compound & space group & case & theory & remark & result & measured \\
\hline
pair of neutral Ru and Tl atoms in vacuum & - & lowest electronic state found, classical scattering, repulsive part of the potential, vs. center-of-mass energy & scalar-relativistic MP2 & not checked against measurements; less sure, as one determinant describes the pair poorly; far from CCSD(T), as second order isn't enough & momentum-transfer cross section (at 100 eV) 5.58 Å²; momentum-transfer cross section (at 300 eV) 3.63 Å²; momentum-transfer cross section (at 1000 eV) 2.10 Å² & - \\
α-cristobalite SiO2(101) at a single-silanol coverage of 4.9 groups/nm² & - & etch step (*O)SiF3 + H2O(g) → *OH + SiF3(OH)(g) (H2O breaking the last Si-O back bond), in-plane cell area of 1.63 nm² & r²SCAN+rVV10 & - & length of the new O-H bond in the product 0.96 Å & - \\
low-density non-crystalline InGaZnO4 (mass density 5.53 g/cm³) & - & O atom (bonded to 2 In, 1 Ga and 1 Zn; 2.52 Å from the defect) at an O vacancy (charge 0; the missing O was bonded to 2 In, 1 Ga and 1 Zn; nearest metals Zn at 1.5 Å, Ga at 1.6 Å, In at 2.3 Å, In at 2.6 Å and Zn at 3.8 Å) & HSE06 on r²SCAN geometries & such values missed their lab check; a learned potential made the glass & quadrupole coupling C_Q of ¹⁷O 4.22 MHz & - \\
4H-carborundum & - & Hf replacing C (Hf_C), 4H polytype, hexagonal C site, charge state +2, Hf relaxed off-center, resembling a vacancy-interstitial pair & HSE06 & from a small supercell, whose images affect the defect strongly & distance from Hf to C (the 2 nearest C among the neighbors of Hf and of its starting site) 2.18 Å; stretching force constant between Hf and C (the 2 nearest C among the neighbors of Hf and of its starting site) 10.9 eV/Å²; distance from Hf to Si (the nearest Si among the neighbors of Hf and of its starting site) 2.29 Å; stretching force constant between Hf and Si (the nearest Si among the neighbors of Hf and of its starting site) 19.7 eV/Å²; distance from Hf to Si (the 2nd to 3rd nearest Si among the neighbors of Hf and of its starting site) 2.39 Å; stretching force constant between Hf and Si (the 2nd to 3rd nearest Si among the neighbors of Hf and of its starting site) 15.5 eV/Å² & - \\
SiO2 on Si(001) & - & Si atom (bonded to 1 S at 2.12 Å and 3 Si at 2.33 to 2.40 Å; bonded to the added S; 0.8 Å into the Si from the interface) at a Si dangling bond (backed by three Si, a model of the Pb1 centre) with added SH (charge 0; 0.4 Å into the amorphous SiO2 from the interface) in a stack & HSE06 ΔSCF & atoms' shifts narrowly missed their lab check; one small model of the interface; the frozen core made Si's shifts 12% too large in test molecules & core-level Si 2p binding-energy shift (relative to the same atom without the defect) 0.27 eV & - \\
pristine Ru(0001) compared to a-HfO2 with a surface OH density of 6.7 per nm² & - & initial uptake of HfCl4 after the inhibitor butanal (100 Pa; a full layer wherever it stays), at 10 Pa precursor & transition-state theory on r²SCAN+rVV10 (no better than guessing on published processes) & this method missed its lab check on sticking probabilities; first steps on ideal surfaces, not a film's selectivity; one patch of a glass that a learned potential made; this approach missed its lab check on selectivity; uptake on HfO2 is rough; uptake on Ru(0001) is rough & log10 of the uptake rate on Ru(0001) over that on HfO2 (150 °C) -2.6; log10 of the uptake rate on Ru(0001) over that on HfO2 (250 °C) -3.0; log10 of the uptake rate on Ru(0001) over that on HfO2 (350 °C) -3.2 & - \\
elemental silicon & Fd-3m, #227 & (110) face, slab t = 19.2 Å, (1×1) relaxed, layer spacing at cut d = 1.92 Å & r²SCAN & - & work function 5.17 eV & Si (diamond, Fd-3m): work function 4.8 eV (300 K) \\
short-circuited SrNbO3/PbZr0.5Ti0.5O3/SrNbO3 (001) capacitor with a tetragonal P4mm film and NbO2-terminated electrodes & - & 17 cation planes thick, ending in PbO, ordered alloy, cubic perovskite SrNbO3 strained to fit the film, abrupt single-domain model, at the interface that the polarization points toward & r²SCAN+rVV10 & not checked against measurements & distance from the film's outermost cations to the electrode's first plane 2.10 Å; buckling of the electrode's first plane 0.06 Å; Bader charge of the nearer half of the electrode 0.08 e/nm²; mean Bader charge of the film's outermost O -1.32 e; greatest height of the film's O beyond its outermost cations 0.04 Å & - \\